DFT-PBEsol predicts that the (110) surface plane of niobium monophosphide (#109) (d_slab = 7.0 Å) has a surface energy γ of 2.5 J/m².
DFT-PBE gives the (100) surface plane of manganese aluminium boride MAB phase (d_slab = 8.7 Å) a surface energy γ of 3.1 J/m².
DFT-PBEsol gives the (110) surface of HfTiGe2Si2 (F222) (4.4 Å film) (remark: doubtful: it includes the strain energy of another functional's geometry) a surface energy γ of 1.7 J/m².
DFT-PBEsol gives the (010) surface plane of silicon dioxide (#33) (d_slab = 10.7 Å) (remark: doubtful: it includes the strain energy of another functional's geometry) a surface energy γ of 2.0 J/m². As measured, SiO2 (amorphous) has a mean surface energy of 0.26 J/m² (siloxane (Si-O-Si) surface).
rVV10 gives the (11-20) surface plane of AlInN2 (#166) (d_slab = 7.6 Å) (remark: doubtful: it includes the strain energy of another functional's geometry) a surface energy γ of 1.9 J/m².
PET-OMAD-S (machine-learned potential) gives the (100) surface of In2GaNAs2 (Imm2) (7.7 Å film) a surface energy γ of 0.4 J/m².
DFT (LDA) gives the (100) surface plane of B11 ZrAg (d_slab = 5.2 Å) (remark: doubtful: it includes the strain energy of another functional's geometry) a surface energy γ of 1.9 J/m².
DFT-r2SCAN predicts that the (11-20) surface of CaCuP (P63/mmc) (6.0 Å film) has a surface energy γ of 1.3 J/m².